Computed values

Crystal & System & Functional & Remark & Result \\
\hline
amorphous indium gallium zinc oxide with an atomic ratio of In:Ga:Zn = 3:1:1 & hydroxyl's O at interstitial H (charge +1) & r²SCAN with half a core hole & such values missed their lab check; a learned potential made the glass; some sites include a lasting rearrangement of the glass & site-averaged oxygen K-edge X-ray absorption centroid shift (16 sites, each referenced to the same atom without the defect) 1.44 eV; change in centroid energy of an atom's O K-edge absorption on introducing the defect, lowest of 16 sites 1.14 eV; O K-edge absorption centroid shift relative to the same atom without the defect, maximum over 16 sites 1.77 eV; standard deviation (1σ) of the O K-edge absorption centroid shift over 16 sites 0.19 eV \\
one oxygen atom incorporated on the silicon sublattice in the outermost plane of the silicon-terminated (111) face of CoSi2 & O moves off-site on relaxation & rev-vdW-DF2 & - & perpendicular height of oxygen measured from the outermost atoms of the clean surface -0.32 Å; O displacement from the ideal lattice site 0.95 Å; d_min(O–Si) 1.73 Å; d_min(O–Co) 1.92 Å; Bader net atomic charge Q(O) -1.26 e; Δr_max (host atoms) 0.14 Å \\